1. interstitial F at the metastable form of the coincidence interface of Si-terminated NiSi2(111) with N-terminated TiN(111), area per solute 0.88 nm², supercell with 7:12 surface cells, rotation angle 10.9°, in-plane strains in TiN of -2.8% and -2.8%: RPBE (remark: not checked against measurements; an idealized interface, with no sites tried inside the TiN; the clean interface may be only metastable) interstitial segregation energy from bulk NiSi₂ at the lowest-energy segregation site (negative if exothermic) -1.84 eV